Simulation summary

Within HSE06, a C5H10N7NaO2(010) slab (P-1) (outermost layer H, subsurface O, from the bulk band edges) is found to have an ionization potential (IP) of 7.55 eV.

a C9H11ClCuN6(100) slab (Pmn21) (outermost layer H, subsurface H, CN, 2 C, 2 H, N and CuC3N2H3Cl, from the bulk band edges) was studied in HSE06, where its ionization potential (IP) equals 3.35 eV.